Simulation summary

Crystal  Space group  System  Theory  Result
orthorhombic Ba3HfZr2O9  Cmmm  (001) in-plane biaxial strain of -1%  PET-OMAD-S (machine-learned potential)  total energy per atom referenced to zero strain 3.297 meV/atom; average in-plane normal stress (+ tensile, − compressive) -3.703 GPa
tetragonal Zn5Se2Te3  I-4m2  -1.5% axial strain in the [001] direction  LDA  total energy per atom referenced to zero strain 0.695 meV/atom; applied uniaxial stress (σ > 0 for tension) -0.575 GPa
cubic ZrSiO4  F-43m  (110) in-plane biaxial strain of -1.5%  AM05  total energy per atom referenced to zero strain 3.493 meV/atom; average in-plane normal stress (+ tensile, − compressive) -1.552 GPa
w-BAs  -  (0001) in-plane biaxial strain of -1%  WC  total energy per atom referenced to zero strain 3.728 meV/atom; average in-plane normal stress (+ tensile, − compressive) -4.064 GPa